Simulation summary

Within transition-state theory on optB88-vdW//r²SCAN+rVV10, the reaction Si-H* + HfI4 → Si-I* + HfHI3 on H/Si(100)-(2×1) at one H per dimer atom (surface cell area 1.18 nm², p = 10 Pa) (remark: r2SCAN+rVV10 missed its lab check on sticking probabilities) is found to have an Ea(from adsorbed state, 250 °C) in the Arrhenius rate law of 0.99 eV, a log10(k/s⁻¹) from the adsorbed state at 250 °C of 2.5, a lg(k_rev/s⁻¹), T = 250 °C of 8.5 and a base-10 logarithm of the reactive sticking coefficient, 250 °C of -9.9.
Within B3LYP-D4/C-PCM with no outer waters, C6H14NO4⁺ in aqueous solution (singlet, protonated at alcohol O ×2, amine N and carboxyl O; ligand, in any protonation state: bicinate) is found to have an O–H bond length for the most positively charged H of 0.978 Å and a ZPE of 570.2 kJ mol⁻¹.
wurtzite ZnO with Mg on 33.3% of the cation sites ((0001) film at +2% biaxial strain, one quasi-random Zn32Mg16O48 cell, uniform polarization reversal through the layered hexagonal structure) was studied in PBEsol (remark: not checked against measurements), where its ferroelectric switching energy barrier equals 103.9 meV per formula unit and its energy difference between the reversed and initial states at fixed dopant positions equals -0.1 meV per formula unit.
Within r²SCAN on r²SCAN+rVV10 geometries, the adsorbed product of the step Hf(NMe2)4 → Hf(NMe2)3* + NMe2* on bare wurtzite ZnO(10-10) (coverage 0.75 per nm²) (remark: the product may have lower forms) is found to have an adsorbate-induced vacuum level shift relative to the adsorbate-free surface of -0.79 eV.
Y2Cu2In (space group P4/mbm) (r2SCAN structure) was studied in r²SCAN + Boltzmann transport with a constant mean free path (remark: this method missed its lab check), where its 295 K Hall concentration (unsigned, from the mean Hall coefficient) equals 4.90 ×10²² cm⁻³ and its ratio of Hall mobility to mean free path (in nm) at 295 K equals 0.962 cm² V⁻¹ s⁻¹.
the gas-phase abstraction Pt(CH3)2(cod) + H → Pt(CH2)(CH3)(cod) + H2 (cod: 1,5-cyclooctadiene) was studied in ωB97X-D3(BJ), where its ΔS‡ (298 K, 1 bar, doublet path, vs. separated reactants) equals -92.5 J/(mol K) and its zero-point energy correction to the activation enthalpy from separated reactants (doublet pathway) equals -6.0 kJ mol⁻¹.
MeNHNH2 adsorbed on hydroxylated α-Al2O3(0001), with 15.3 bridging OH per nm² (coverage 0.73 per nm², intact) was studied in r²SCAN+rVV10, where its deformation energy of the substrate equals 0.08 eV, its energy cost of distorting the adsorbate from its free geometry to its adsorbed geometry equals 0.02 eV, its interaction energy between the distorted adsorbate and distorted surface equals -0.85 eV and its nonlocal vdW term of the adsorption energy equals -0.22 eV.
Within rev-vdW-DF2, SiO on the Si-terminated (110) surface of Mo3Si is found to have a minimum adsorbate–surface O–Si distance of 1.76 Å, a minimum adsorbate–surface Si–Mo distance of 2.38 Å, a shortest Si_ads–Si_surf distance of 2.55 Å and an adsorbate O–Si bond length of 1.66 Å.
The reaction O-H* + Hf(NEtMe)4 → O-Hf(NEtMe)3* + HNEtMe (Hf(NEtMe)4 = tetrakis(ethylmethylamido)hafnium) at a full inhibitor layer of acetylacetone (enol) (bound by Hacac + OH* → C5H7O2* + H2O; 3.3 per nm²) on a-HfO2 (6.7 OH/nm²) (1.19 nm² supercell) was studied in r²SCAN+rVV10 (remark: not checked against measurements; a surface atom is drawn up, over an unknown barrier; an unconfirmed saddle; one patch of a glass that a learned potential made), where its TS energy relative to separated reactants equals 1.22 eV and its change in transition-state energy on inhibition, inhibited minus uninhibited, most favourable site on each surface equals 3.38 eV.
oxygen vacancy near the a-Al2O3/a-InGaZnO4 interface (2.4 Å into the amorphous InGaZnO4 from interface 1, total charge 0, reaction: the O vacancy + H2 → 2 H on its cations) was studied in RPBE + transition-state theory with a kT/h prefactor (remark: one path at one site in one model; the H2 is bound to the site; may include a change elsewhere in the stack; not checked against measurements), where its log10 of the ZPE-corrected reverse rate constant in s⁻¹ at 125 °C equals -4.9 and its log10 of the ZPE-corrected reverse rate constant in s⁻¹ at 400 °C equals 2.6.
An O atom (bonded to 3 Ga; 2.63 Å from the defect) at an O vacancy holding two H (charge 0; as two H on metals; the missing O was bonded to 1 In and 2 Ga; nearest metals Ga at 1.8 Å, In at 2.1 Å, Ga at 2.5 Å, Zn at 3.3 Å and Ga at 3.4 Å) in amorphous In-Ga-Zn-O (In:Ga:Zn = 2:3:1) was studied in r2SCAN (remark: such values missed their lab check; a learned potential made the glass), where its electric quadrupole coupling constant C_Q of the O-17 nucleus equals 4.27 MHz and its quadrupolar asymmetry parameter ηQ equals 0.55.
Within harmonic transition-state theory on optB88-vdW//rev-vdW-DF2, H loss from cyclo[CCH(O)CHCHCHCH]* to the surface, giving cyclo[CCCH(O)CHCHCH]* + H*, on Rh(211) (remark: the same calculation in rev-vdW-DF2 missed its lab check on barriers) is found to have a decadic logarithm of the forward rate coefficient in s⁻¹ at 200 °C of 7.0, a decadic logarithm of the forward rate coefficient in s⁻¹ at 300 °C of 8.1, a decadic logarithm of the forward rate coefficient in s⁻¹ at 400 °C of 8.9 and a common logarithm of the rate constant of the back reaction in s⁻¹ per site, at 300 °C and unit coverages of 6.4.